Calculated properties

When Al_S defect in a free-standing 2H-WS2 monolayer is calculated with rev-vdW-DF2, the most stable charge with Fermi level in mid gap is 0.00 e. We ran dielectric-dependent range-separated hybrid r²SCAN on the cross-layer V_S–Cl_S complex in freestanding single-layer 2H-MoS2 and found that its most stable charge with Fermi level in mid gap is 0.00 e, its highest stable charge is 1 e and its lowest stable charge is -1 e. When Al_Sn point defect in suspended monolayer 1T-SnSe2 is calculated with r²SCAN+rVV10, the most stable charge with Fermi level in mid gap is -1 e. We ran HSE on free-standing GaSe monolayer with In at the Ga site and found that its most stable charge with Fermi level in mid gap is 0.00 e and its only stable charge is 0.00 e. When Cd on B's site in free-standing monolayer h-BN is calculated with r²SCAN+rVV10, the most stable charge with Fermi level in mid gap is -1 e. When Zr on W's site beside O on Se's site in free-standing monolayer 2H-WSe2 is calculated with rev-vdW-DF2, the most stable charge with Fermi level in mid gap is -1 e. When Ge_Sn point defect in suspended monolayer 1T-SnS2 is calculated with rev-vdW-DF2 (remark: a further charge may be stable), the most stable charge with Fermi level in mid gap is 0.00 e. We ran rev-vdW-DF2 on Ta_Mo with an adjacent Se vacancy in freestanding single-layer 2H-MoSe2 and found that its most stable charge with Fermi level in mid gap is -1 e. We ran HSE on F adatom defect on a suspended 1T-PtSe2 monolayer and found that its most stable charge with Fermi level in mid gap is 0.00 e, its highest stable charge is 1 e and its lowest stable charge is -1 e. We ran r²SCAN+rVV10 on substrate-free 1L-GaS with one adsorbed Ga atom and found that its most stable charge with Fermi level in mid gap is 1 e. When free-standing InSe monolayer with O at the Se site is calculated with rev-vdW-DF2, the most stable charge with Fermi level in mid gap is 0.00 e. When an adatom of W on free-standing monolayer 2H-MoTe2 is calculated with r²SCAN+rVV10, the most stable charge with Fermi level in mid gap is 0.00 e. We ran dielectric-dependent range-separated hybrid r²SCAN on F_S point defect in suspended monolayer 1T-ZrS2 and found that its most stable charge with Fermi level in mid gap is 1 e, its highest stable charge is 1 e and its lowest stable charge is 0.00 e. We ran r²SCAN+rVV10 on Zn-for-Sn substitution in suspended single-layer SnS with puckered (phosphorene-like) structure and found that its most stable charge with Fermi level in mid gap is 0.00 e. We ran HSE on Ge-for-Sn substitution in suspended single-layer SnSe with puckered (phosphorene-like) structure and found that its most stable charge with Fermi level in mid gap is 0.00 e and its only stable charge is 0.00 e. When Al adatom defect on a suspended 1T-HfSe2 monolayer is calculated with rev-vdW-DF2, the most stable charge with Fermi level in mid gap is 1 e. We ran rev-vdW-DF2 on S_Hf point defect in suspended monolayer 1T-HfS2 and found that its most stable charge with Fermi level in mid gap is 0.00 e. We ran r²SCAN+rVV10 on OH on Se's site in free-standing monolayer PdSe2 (pentagonal) and found that its most stable charge with Fermi level in mid gap is 0.00 e.